Calculated properties

Compound; Symmetry; Case; Functional; Remark; Result
Ru7Rh2Pt5; P3m1; Fe substituting for Rh (next to 3 Pt, 6 Rh and 3 Ru), 16.7% Fe; r2SCAN meta-GGA; doubtful; total spin magnetic moment of the cell 2.907 μB
intermetallic ZrFeZn4; F-43m; neutral missing Zr atom (v_Zr), 24-atom simulation cell; DFT-LDA; -; "total spin magnetic moment of the cell 4 μB; max. atomic spin moment ms 1.631 μB"